With r2SCAN+D3(BJ), we obtain for a 2D slab of monoclinic Ga6Te4SeS (Cm) (2 monolayers) a mean distance to the nearest neighbour of 2.481 Å, a height between the outermost atoms of 13.03 Å and a mean spacing of the layers of 7.512 Å.
With GLLB-SC, we obtain for monoclinic Ca2HgBr6 (C2/m) a calculated smallest direct gap of 3.659 eV.
Calculations on Mo incorporated on the Sn sublattice in orthorhombic strontium tin oxide (Imma) (1/8 substitution) with hybrid DFT (HSE06) (remark: doubtful: two programs disagree under PBEsol) yield a largest spin moment on one atom of 1.248 μB.
With DFT-PBEsol, we obtain for orthorhombic Ta2RuCo3Ni2 (Cmmm) a formation energy of -0.29 eV/atom.